First-principles data

B2GP-PLYP-D3(BJ)//ωB97X-D3(BJ) run on the gas-phase dissociative electron attachment e⁻ + BHI → BI⁻ + H (remark: not checked against measurements) finished: thermochemical threshold energy at 0 K = 2.39 eV